α-cristobalite SiO2(101) with 4.9 single silanols per nm², etch step (*O)3Si(NH2) + HF(g) + H2O(g) → (*O)3SiF + H2O(g) + NH3(g) (HF replacing NH2, with H2O as the proton's relay), 1.63 nm² cell by RPBE//r2SCAN+rVV10 (remark: r2SCAN+rVV10 missed its lab check on barriers; a higher saddle may lie on the way; a proton is already shared or passed in the adsorbed state; other bonds change too) -> activation energy Ea with respect to the adsorbed reactant state 0.94 eV